Calculated properties

Compound  Case  Method  Shortest I-F distance (center to ligand) [Å]  Longest I-F distance (center to ligand) [Å]  Smallest F-I-F angle [degrees]  Largest F-I-F angle [degrees]
gaseous IF5⁻  doublet, anion of: iodine pentafluoride  ωB97X-D3(BJ)  1.980  2.209  88  180